Calculated properties

crystal; system; theory; remark; O K-edge onset energy (σ = 0.25 Mb) [eV]; intensity-weighted mean energy of the O K-edge absorption (528–548 eV) [eV]; O K-edge NEXAFS peak energy (sole peak) [eV]
low-density a-InGaZnO4 model with ρ = 5.24 g·cm⁻³; mean spectrum of 32 random O atoms, without defects, with a broadening of 1 eV, energy calibration based on the measured peak position of ZnO; r2SCAN with a full core hole; "such values missed their lab check; a learned potential made the glass"; 531.98; 538.52; 534.4